Simulation summary

* Ni(CH3NC(CH3)NCH2) adsorbed on Al-terminated Ni2Al3(10-11): rev-vdW-DF2 shortest adsorbate-to-substrate Ni–Al bond distance 2.33 Å, shortest adsorbate-to-substrate C–Al bond distance 2.08 Å, shortest adsorbate-to-substrate N–Al bond distance 1.97 Å, r_max(C–N), adsorbate-internal bonds 1.47 Å, r(C–C) within the adsorbate 1.51 Å, Ni–N bond length in the adsorbate 2.14 Å